With DFT-PBEsol, we obtain for Li₇TaO₆ in R3, rhombohedral (-0.5% (10-10) biaxial strain) a theoretical smallest direct gap of 4.673 eV. Calculations on stannite Cu₂ZnGeS₄ (ε_[001] = +1%, uniaxial) with DFT-PBEsol yield an electron effective mass of 0.10 m_e. With rev-vdW-DF2, we obtain for NaHSe in P4mm, tetragonal an electron effective mass of 0.34 m_e. With HISS, we obtain for ZrNbCN in Pmma, orthorhombic a density of states within about 0.2 eV of the Fermi level of 0.155 states/eV per atom. With DFT-HSE06, we obtain for W2TiSe4Te2 in P3m1 (remark: doubtful: it includes the strain energy of another functional's geometry) a formation energy of -0.57 eV/atom. With rVV10, we obtain for C₁₄H₁₂N₂O₄ in P-1, triclinic (at 1.5 gigapascals) (remark: doubtful: two programs disagree under rVV10) a hole mass (harmonic mean over directions) of 3.544 m_e. Calculations on ZrNiGa in P63/mmc with DFT-r2SCAN yield a formation energy of -0.60 eV/atom. Calculations on Be₂HgZnTeSe₃ in Cm, monoclinic (+1.6% biaxial strain parallel to (001), zero out-of-plane strain) with DFT-r2SCAN yield an electron effective mass of 0.14 m_e.